{"compound": "GaIrMg", "space_group": "I4mm, No. 107", "system": "biaxially strained by +2% in the (001) plane", "method": "vdW-DF3-opt2", "V/N [Å³/atom]": 15.4}
{"compound": "As3CuTi2", "space_group": "P-4m2, No. 115", "method": "DFT-r2SCAN", "V/N [Å³/atom]": 16.1}